Computed values

When Ti₃Mo₅ intermetallic in Im3̄m is calculated with r2SCAN, the theoretical VBM–CBM gap is 0.00 eV.

When the barium oxide Ba₃O in Cmme is calculated with PBEsol (remark: without LO-TO splitting), the top zone-centre optical mode is 405 cm-1.

When Pt4In3Tl in Fmmm is calculated with r2SCAN, the density of states within about 0.2 eV of the Fermi energy is 0.371 states/eV per atom.

We ran HSE06 on Ir₂PtNi intermetallic in Cmcm (remark: doubtful: it includes the strain energy of another functional's geometry) and found that its relative energy vs. the I4̄m2 polymorph is 98.68 meV atom⁻¹.

When AgInSe2 in Fd-3m is calculated with PET-MAD-S 1.6 (machine-learned potential), the bulk modulus K is 65 GPa. Experimentally, AgInSe2 (chalcopyrite, I-42d) has a bulk modulus of 42 GPa.

We ran PBEsol on LiH₃N₃C₃S₃Cl in R3m and found that its harmonic mean of the directional hole effective masses is 1.040 m0.

When WPd2NiGe2 in P-4m2 (at 6 GPa) is calculated with MGGAC, the theoretical VBM–CBM gap is 0.00 eV.

When Zr₂AgAuZn₄ intermetallic in Amm2 is calculated with MACE-MPA-0 (machine-learned potential), the lowest optical phonon frequency at Γ (imaginary shown as negative) is 53.21 cm-1.

When Zr2WSi2 in P4/mbm (+2.4% biaxial strain in the (001) plane) is calculated with LAK (remark: doubtful), the refractive index n (λ = 589 nm) is 3.362.

We ran HSEsol on InGa₂ intermetallic in I4/mmm (+2% [100] uniaxial strain) (remark: doubtful: differences from other cells or methods may come from unequal k-meshes, smearings or other settings) and found that its strain energy is -0.525 meV atom⁻¹ and its axial stress under uniaxial loading (tensile positive) is -1.145 GPa.

When PdS₂Br₆ in P1̄ is calculated with HSEsol (remark: doubtful), the CBM effective mass is 1.31 m0.

When the magnesium lead mercury telluride Mg₂PbHg₄Te₇ in R3m is calculated with PET-OMat-S (machine-learned potential), the ΔEf is -0.36 eV/atom.